Simulation summary

Crystal & Symmetry & Case & Theory & Atomic volume [Å3/atom] \\
\hline
Fe$_{7}$Mn & Cmmm & +1% biaxial strain in the (010) plane & MEAM (force field) & 12.0 \\
Ca4NSbBr2 & I-4m2 & at 1 GPa & revPBE+D3(BJ) & 25.2 \\